DFT results

Within r²SCAN+rVV10, CsLi2Ba4As3 [P-3m1] is found to have a calculated E_gap of 0.0 eV.
Within r²SCAN+U+rVV10, Co8(HPO2Cl)(H2PO2)7Cl8·8H2O [P1] is found to have a rigidity modulus of 10 GPa and a Young's modulus of elasticity of 27 GPa.